Calculated properties

## monoclinic HfO2 in P21/c, Pd on Hf's site, net spin 0 μB at charge -2 and 1 μB at charge -3
DFT-r2SCAN results
remark: the host also self-traps holes; such barriers missed their lab check, and real ones can be far lower
classical capture barrier from the configuration-coordinate curves (hole capture at charge -3): 1.61 eV
Marcus capture barrier (hole capture at charge -3): 1.38 eV